compound & case & functional & remark & result \\
\hline
O$_3$ on the Ge(100)-(2×1):Cl surface, one Cl on every dimer atom & coverage 0.78 per nm², intact & r2SCAN+rVV10 & not checked against measurements; distant slab atoms move, so it may depend on the cell's size; at best metastable, as a reacted form is lower in r2SCAN+rVV10; a bond of the surface opens & E$_{ads}$ (negative for stable adsorption) -1.53 eV \\
ZrCl4 adsorbed on diamond(100)-(2×1), with one H on each dimer atom & coverage 0.99 per nm², intact & RPBE-D3//r2SCAN+rVV10 & not checked against measurements & E$_{ads}$ (negative for stable adsorption) -0.38 eV \\
HfCl$_4$ on the bare surface of amorphous HfO$_2$ & coverage 0.84 per nm², intact & rev-vdW-DF2//r2SCAN+rVV10 & not checked against measurements; partly dissociated, with a bond stretched by over 18%; one small patch, and a learned potential made the glass; at best metastable, as a reacted form is lower in r2SCAN+rVV10 & E$_{ads}$ (negative for stable adsorption) -3.18 eV \\
HfBr$_4$ adsorbed on amorphous Si$_3$N$_4$ with 4.3 NH$_2$ and 4.3 NH per nm² & coverage 0.86 per nm², intact & RPBE-D3//r2SCAN+rVV10 & not checked against measurements; one small patch, and a learned potential made the glass; the surface is metastable, as it has a lower form; at best metastable, as a reacted form is lower in r2SCAN+rVV10 & E$_{ads}$ (negative for stable adsorption) -1.86 eV \\
CH$_3$F_ad on N-term. ε-TaN(10$\bar{1}$1) & - & RPBE//rev-vdW-DF2 & the same calculation in rev-vdW-DF2 missed its lab check & adsorption energy (negative values indicate binding) -0.30 eV; formation energy relative to CH$_4$(g), HF(g) and H$_2$(g) 0.90 eV \\
RuCpEt(CO)2 adsorbed on hydroxylated anatase TiO2(001), with 4.7 terminal OH per nm² & coverage 0.78 per nm², intact & r2SCAN+rVV10 & not checked against measurements; the real surface's reconstruction is left out & E$_{ads}$ (negative for stable adsorption) -0.83 eV \\
Sc(MeCp)3 adsorbed on hydroxylated α-Al2O3(0001), with 15.3 bridging OH per nm² & coverage 0.73 per nm², intact & rev-vdW-DF2//r2SCAN+rVV10 & not checked against measurements; partly dissociated, with a bond stretched by over 18% & E$_{ads}$ (negative for stable adsorption) -0.82 eV \\
CH$_3$CH(CH$_3$)OH adsorbed on the Co (0001) facet & - & rev-vdW-DF2 & this method missed its lab check & adsorption energy (negative values indicate binding) -0.70 eV; formation energy relative to CH$_4$(g), H$_2$O(g) and H$_2$(g) 1.43 eV \\
NH$_3$ on an unpassivated Si$_{0.5}$Ge$_{0.5}$(100) film surface, buckled dimers, primitive (2×2) reconstruction & coverage 0.82 per nm², intact & HSE06-D3//r2SCAN+rVV10 & the same calculation in r2SCAN+rVV10 missed its lab check; one random arrangement of the alloy & E$_{ads}$ (negative for stable adsorption) -1.57 eV \\
AlH$_3$(N(CH$_3$)$_3$) on the (110) surface of molybdenum & - & optB88-vdW//rev-vdW-DF2 & the same calculation in rev-vdW-DF2 missed its lab check; some starts fell apart, so it may be short-lived & adsorption energy (negative values indicate binding) -3.43 eV; formation energy taking Al(s), CH$_4$(g), NH$_3$(g) and H$_2$(g) as the reference states -1.04 eV \\
octafluorocyclobutane adsorbed on Si(110), with one H on each top Si atom & coverage 0.80 per nm², intact & HSE06-D3//r2SCAN+rVV10 & not checked against measurements & E$_{ads}$ (negative for stable adsorption) -0.23 eV \\
atomic I adsorbed on Ru/Si-terminated CsCl-type RuSi(110) precovered with 2.9 Me-amd per nm² & 1.7 nm² cell, Me-amd: N,N'-dimethylacetamidinate & optB88-vdW//rev-vdW-DF2 & the same calculation in rev-vdW-DF2 missed its lab check on clean surfaces; the layer rearranges into a higher form than its reference, and a lower one may exist & adsorption energy (negative values indicate binding) -2.69 eV \\
H$_2$O$_2$ on bare beta-Ga$_2$O$_3$(010) & coverage 0.73 per nm², intact & RPBE-D3//r2SCAN+rVV10 & the surface is metastable, as it has a lower form; at best metastable, as a reacted form is lower in r2SCAN+rVV10 & E$_{ads}$ (negative for stable adsorption) -1.84 eV \\
Ni(acac)2 adsorbed on Ni/Si-terminated NiSi(111) precovered with 1.3 acac per nm² & 1.54 nm² cell, acac: acetylacetonate & rev-vdW-DF2 & this method missed its lab check on clean surfaces & adsorption energy (negative values indicate binding) -1.76 eV \\
PF$_3$ adsorbed at the Si-terminated (011) face of MnP-structured RhSi, with axes b < a < c & - & rev-vdW-DF2 & this method missed its lab check & adsorption energy (negative values indicate binding) -1.17 eV; formation energy relative to HF(g), PH$_3$(g) and H$_2$(g) -2.58 eV \\
CH$_3$ adsorbate on the silicon-terminated (111) face of TiSi$_2$ in the C54 structure & - & RPBE//rev-vdW-DF2 & the same calculation in rev-vdW-DF2 missed its lab check & adsorption energy (negative values indicate binding) -1.72 eV; E$_{form}$ using CH$_4$ gas and H$_2$ gas as references 0.65 eV \\
SiCl4 adsorbed on bare monoclinic WO3(001) & coverage 0.92 per nm², intact & ωB97M-V//r2SCAN+rVV10 & not checked against measurements & E$_{ads}$ (negative for stable adsorption) -0.57 eV \\
GaEt3 adsorbed on α-cristobalite SiO2(101) with 4.9 Si-CH3 per nm² & coverage 0.61 per nm², intact & RPBE-D3//r2SCAN+rVV10 & not checked against measurements & E$_{ads}$ (negative for stable adsorption) -0.58 eV \\
CF2 adsorbed on bare TiN(100) & coverage 0.86 per nm², intact & RPA@PBEsol//r2SCAN+rVV10 & not checked against measurements & E$_{ads}$ (negative for stable adsorption) -1.87 eV \\
Ru(EtCp)2 adsorbed on bare W(110) & coverage 0.88 per nm², intact & vdW-DF2 & the same calculation in r2SCAN+rVV10 missed its lab check; partly dissociated, with a bond stretched by over 18% & E$_{ads}$ (negative for stable adsorption) -2.33 eV \\
aniline adsorbed on fluorinated wurtzite ZnO(10-10), with 11.9 F per nm² & coverage 0.75 per nm², intact & RPBE-D3//r2SCAN+rVV10 & not checked against measurements; the surface is metastable, as it has a lower form; a bond of the surface opens & E$_{ads}$ (negative for stable adsorption) -1.25 eV \\
HCl on fluorinated bixbyite Y$_2$O$_3$(111) (3.1 bridging F/nm²) & coverage 0.52 per nm², intact & r2SCAN+rVV10 & not checked against measurements; at best metastable, as a reacted form is lower in r2SCAN+rVV10 & E$_{ads}$ (negative for stable adsorption) -0.41 eV \\
SiCl2 adsorbed on Si-terminated TiSi(210) (axes b < c < a) & - & rev-vdW-DF2 & this method missed its lab check & adsorption energy (negative values indicate binding) -2.48 eV; formation energy relative to HCl(g), SiH$_4$(g) and H$_2$(g) -2.67 eV \\
HNMe2 adsorbed on 4H-SiC(0001), with one OH on each top Si atom & coverage 1.02 per nm², intact & RPBE-D3//r2SCAN+rVV10 & not checked against measurements; an idealized termination & E$_{ads}$ (negative for stable adsorption) -0.57 eV \\